Simulation summary

We ran scalar-relativistic r2SCAN on the boron–yttrium neutral-atom pair in isolation (lowest electronic state found, the interaction energy over the bare nuclei's repulsion) (remark: not checked against measurements) and found that its φ(r = 1.5 Å) is 0.00127, its φ(r = 1.6 Å) is 0.000457, its φ(r = 1.8 Å) is -0.000626 and its φ(r = 2 Å) is -0.00168.
When the aqueous [Au(NH3)(H2O)]⁺ ion (linear, singlet) is calculated with B3LYP-D4/C-PCM with no outer waters, the highest harmonic frequency is 3777 cm⁻¹.
When the reaction MoCl5 → MoCl4* + Cl* at a full inhibitor layer of trimethoxy(propyl)silane (bound by Si(nPr)(OMe)3 → SiC6H15O3* + ½ H2; 1.8 per nm²) on bare Pt(111) (1.67 nm² cell) is calculated with rev-vdW-DF2//r2SCAN+rVV10 (remark: not checked against measurements; its electronic state is in doubt; the inhibitors move aside, over an unknown barrier), the reaction energy from the separated reactants to the adsorbed products is -1.61 eV.
We ran scalar-relativistic PBE0 on the lanthanum–lutetium neutral-atom pair in isolation (lowest electronic state found, head-on collision, by centre-of-mass energy) (remark: not checked against measurements) and found that its classical turning point at 1 eV is 2.132 angstrom, its classical turning point at 3 eV is 2.012 angstrom, its classical turning point at 10 eV is 1.797 angstrom, its classical turning point at 30 eV is 1.540 angstrom, its classical turning point at 100 eV is 1.250 angstrom and its classical turning point at 300 eV is 0.995 angstrom.
When atomic O adsorbed on Ir(111) precovered with 1.9 acac per nm² (1.61 nm² cell, acac: acetylacetonate) is calculated with RPBE//rev-vdW-DF2 (remark: the same calculation in rev-vdW-DF2 missed its lab check on clean surfaces; the clean surface's cell may differ in width), the ΔE_ads relative to the clean surface (positive = weaker adsorption) is -0.13 eV.
We ran HSE06 hybrid DFT on a nearest-neighbor O_i–V_Si pair in diamond cubic elemental silicon (space group #227) (in its lowest form at each charge) and found that its (+/0) level relative to the valence band maximum is 0.03 eV, its pressure coefficient of the (+1/0) transition level relative to the valence band maximum is -70 meV/GPa and its pressure derivative of the (+1/0) level depth below the conduction-band minimum is 52 meV/GPa.
We ran r2SCAN meta-GGA on (0001) cleavage through a layer of interstitial F in elemental ruthenium (Ru) (space group #194) (3.95 F per nm² or 1 per 4 primitive cells of the plane, neutral cell, cut between atomic planes 2.13 Å apart) and found that its unrelaxed cleavage energy at full separation is 3.503 J/m².
We ran LAK on r2SCAN geometries on c-Ge (Fd-3m) containing 1.4×10²¹ P atoms per cm³ on lattice sites (3.12 at.%) (periodic array of neutral dopants, at the undoped r2SCAN lattice, no spin-orbit coupling, conduction band edge taken at L) (remark: the same calculation in HSE06 missed its lab check) and found that its computed doping-induced band gap change between the host-like band edges is -0.043 eV.
When one CO molecule in Si36N22C28H54 model of a-SiCN:H at 39 at% H is calculated with r2SCAN+rVV10 (remark: not checked against measurements; the glass is a bond-switching model; for the intact gas, which may also react with the glass; in some cells the gas only turns or shifts at the saddle), the energy barrier for permeation from the gas phase to the highest saddle point on the most favourable path through the glass, median across 5 simulation cells is 0.37 eV, the E_perm incl. ZPE (top of easiest path through the glass vs. free gas, median of 5 cells) is 0.41 eV, the median migration energy E_m of 5 model cells (deepest site to the peak of the lowest-barrier path across the glass) is 0.56 eV and the median ZPE-corrected diffusion barrier over 5 cells, from the most stable site to the highest point of the easiest path through the amorphous network is 0.56 eV.
We ran r2SCAN+rVV10 on the band of the Si-N stretch of NH2 bonded to Si (mixed with the motion of the slab's own bonds; 4 modes per cell) at the reacting site before the step N-H* + MoF6 → N-MoF5* + HF on β-Si3N4(0001) with 6.0 NH2/nm² and 6.0 NH/nm² (1.5 nm² cell) and found that its avg. bond length (stretching bonds) is 1.728 angstrom, its Cartesian spring constant between the bonded atoms along the internuclear axis is 20.2 eV/Å² and its relative contribution of the named vibration to the band is 61 %.
When the niobium–molybdenum neutral-atom pair in isolation (lowest electronic state found) is calculated with scalar-relativistic r2SCAN, the HOMO energy at 1.3 Å is -2.98 eV, the HOMO energy at 1.4 Å is -3.13 eV, the HOMO energy at 1.5 Å is -3.32 eV, the HOMO energy at 1.6 Å is -3.53 eV, the HOMO energy at 1.8 Å is -3.69 eV and the HOMO energy at 2 Å is -4.41 eV.
We ran HSE06 on r2SCAN geometries on hexagonal GaN (P63mc) with Ge substituting for 6.25% of the N atoms (2.7×10²¹ cm⁻³) (periodic array of neutral dopants, at the undoped r2SCAN lattice, no spin-orbit coupling) (remark: not checked against measurements; the valence band edge is ill-defined) and found that its computed mean energy of the lowest majority-spin Ge p level in the gap (above the valence band edge) is 0.180 eV, its computed bottom of the lowest majority-spin Ge p level in the gap (above the valence band edge) is -0.080 eV, its computed top of the lowest majority-spin Ge p level in the gap (above the valence band edge) is 0.370 eV, its filling of the lowest majority-spin Ge p level in the gap is 100 % and its share on Ge of the lowest majority-spin Ge p level in the gap is 31 %.
We ran HSE06 on r2SCAN geometries on interstitial Li in borosilicate glass at 4 B : 15 Si (mean over cells' lowest sites) (remark: not checked against measurements; the glass is a bond-switching model; charge or spin leaves the guest in some cells) and found that its (+/0) level relative to the valence band maximum is 6.36 eV.
We ran r2SCAN meta-GGA on sulfur at the coincidence-lattice interface of copper (111) with the tantalum-terminated (0001) face of WC-type TaN (one solute atom per 0.66 nm², matched at 4:3 surface cells, rotated by 30°, TaN strained by -0.6% and -0.6%) (remark: not checked against measurements; an idealized interface, with no sites tried inside the TaN; the host has moments that may be an artifact; the conductor would break within itself first) and found that its free-surface segregation energy of a solute from a substitutional site in bulk Cu to the Cu fracture surface (negative if bound) is -2.22 eV.
We ran r2SCAN meta-GGA on h-BN-like Al0.67Sc0.33N with 16.7% Gd substitution on the cation sublattice, layers constrained to be planar (stress-free, one quasi-random Al24Sc16Gd8N48 cell) (remark: not checked against measurements) and found that its a lattice parameter is 3.548 angstrom and its lattice parameter c is 4.532 angstrom.
When La/Ta co-substituted Pca2₁ ZrO2 (La on 6.25% of cation sites, Ta on 6.25% of cation sites) (stress-free, one quasi-random Zr28La2Ta2O64 cell) is calculated with HSE06 hybrid DFT, the ⟨ε^S⟩, static relative permittivity is 26.9, the static dielectric constant for E ∥ a (long axis), clamped cell is 22.2, the constant-strain static dielectric constant, b-axis component is 29.4 and the static dielectric constant along the polar c axis at fixed strain is 28.9.
We ran optB88-vdW//rev-vdW-DF2 on CH2CHCH adsorbed on Al/Ni-terminated NiAl(110) precovered with 6.4 Al(CH3) per nm² (0.94 nm² cell) (remark: the same calculation in rev-vdW-DF2 missed its lab check on clean surfaces; the layer rearranges into a higher form than its reference, and a lower one may exist; an adsorbed state may be short-lived) and found that its formation energy (reference species: CH4(g), H2(g)) is 4.68 eV and its ΔE_ads relative to the clean surface (positive = weaker adsorption) is 1.29 eV.
When the Fe_Hf defect in ordered Hf0.5Zr0.5O2 (space group #7) (polar orthorhombic phase, Hf and Zr in alternate (001) planes, charge +2, spin 2, about C1 symmetry, nucleus: O with 1 Fe at 1.87 Å, 1 Hf at 2.14 Å and 2 Zr at 2.16 to 2.35 Å, 1.87 Å from the atom with the most spin) is calculated with r2SCAN on HSE06 geometries (remark: a lower, rearranged state exists; the ground state is unsure; in a test radical the isotropic part was over 25% off the all-electron value), the ¹⁷O Fermi contact term is -0.54 MHz and the ¹⁷O dipolar hyperfine coupling T (A∥ = a_iso + 2T) is 2.40 MHz.
When the surface step CH3C* + O* → CH2C* + OH* on the (211) face of rhodium is calculated with rev-vdW-DF2, the carbon-hydrogen distance in the activated complex (bond being broken) is 1.45 angstrom, the hydrogen-oxygen distance in the activated complex (bond being formed) is 1.19 angstrom, the magnitude of the TS imaginary frequency with the slab atoms held fixed is 1380 cm⁻¹, the net charge on the adsorbate at the saddle point (Bader partitioning) is -0.81 e and the change in forward activation energy on including zero-point energy is -0.16 eV.
When the aqueous conversion of [Co(H3SiO4)2(H2O)4] (octahedral, quartet, ligand bound by 2 O, protonated at O ×6) to [Co(H3SiO4)2(H2O)3] (trigonal bipyramidal, quartet, ligand bound by 2 O, protonated at O ×6) (balanced by liquid water; ligand, in any protonation state: silicate) is calculated with ωB97M-V/SMD//B3LYP-D4 with no outer waters (remark: not checked against measurements), the ΔG° at 25 °C is 4.3 kJ mol⁻¹.
We ran PBEsol on r2SCAN+rVV10 geometries on a shorted capacitor of tetragonal (P4mm) PbTiO3 (001) between Ir-ended IrAl(001) electrodes (17 cation planes thick, ending in TiO2, CsCl-type IrAl strained to fit the film, abrupt single-domain model) (remark: the same calculation in r2SCAN+rVV10 missed its lab check; the electrode is strained by up to 8.3%; carriers spilled into the film in r2SCAN+rVV10, so barriers and fields reflect a pinned band edge, not the interface; includes any change in the interface's bonding) and found that its Φ_n(P away from electrode) − Φ_n(P toward electrode) is 0.79 eV.
When an O vacancy in a stack of amorphous Al2O3 between TaN(001) electrodes with 4.8 more O per nm² (4.1 Å from the electrode's outer plane at interface 1, in the amorphous Al2O3, at a site bonded to 3 Al, 8.0×10¹³ per cm²) is calculated with LAK (remark: one site in one model), the number of electrons transferred from the defect to the electrode (Bader) is 0.00.
When the reaction O-H* + Ru(EtCp)(dmpd) → O-Ru(EtCp)* + Hdmpd (Ru(EtCp)(dmpd) = (2,4-dimethylpentadienyl)(ethylcyclopentadienyl)ruthenium) on methylated a-SiO2 (SiOCH model) with 2.8 Si-CH3 and 1.4 OH per nm² (1.45 nm² cell) is calculated with r2SCAN+rVV10 (remark: this method missed its lab check on barriers; one patch of a glass that a learned potential made; the saddle may be that of another motion; the slab may have a lower form), the E_a from the adsorbed state is 1.40 eV and the E_TS − E(separated reactants) is 0.43 eV.
We ran rev-vdW-DF2 on the bond scission of adsorbed Al(CH3)3I that gives Al(CH3)2I* and CH3* on the Al-terminated (110) surface of Al3Ti (remark: this method puts whole depositions too far uphill; an adsorbate has partly split) and found that its energy of reaction with all species adsorbed separately is -0.38 eV.